With AM05, we obtain for a (010)-oriented film of MoTaW (≈14-Å-thick layer with the outermost Mo substituted by Ti, indices in the ordered crystal's lattice basis) a work function Φ of 4.23 eV.

With r²SCAN, we obtain for the GaLi2Pd (110) surface (No. 216) (12.8 Å slab) a work function Φ of 3.75 eV.

Calculations on the (001) surface of Pd (Fm-3m) (15.5 Å film) with PBEsol yield a work function Φ of 5.22 eV. As measured, Pd (Fm-3m) has a work function of 5.12 eV (given as chemical potential of solid metal).

Calculations on the (010) surface of VTaNbC3 (Imm2) (6.6 Å film) with LDA yield a work function Φ of 3.89 eV.

With PBEsol, we obtain for the (10-10) surface of Ti4Al2CN (P-3m1) (5.3 Å film) a work function Φ of 3.87 eV.

Calculations on a free-standing 2D crystal of BrOV (No. 59) (layer count 1) with PBE+D3(BJ) yield a work function Φ of 4.92 eV.

Calculations on the CaF2-type Al2Pt (111) surface (17.0 Å slab) with RPBE yield a work function Φ of 4.03 eV.

Calculations on the (110) surface of YAlSi (Cmcm) (3.7 Å film) with WC yield a work function Φ of 2.83 eV.

Calculations on a free-standing 2D crystal of GaSeTeTl (No. 160) (thickness of 2 layers) with PBE+D3(BJ) yield a work function Φ of 4.50 eV.

Calculations on the Ga3Pd7 (010) surface (No. 12) (6.2 Å slab) with PBE yield a work function Φ of 4.64 eV.

With PBEsol, we obtain for the HfN2Zr (11-20) surface (No. 187) (4.8 Å slab) a work function Φ of 3.66 eV.

Calculations on the (001) surface of CoFe (Imma) (7.9 Å film) with PBEsol yield a work function Φ of 5.00 eV.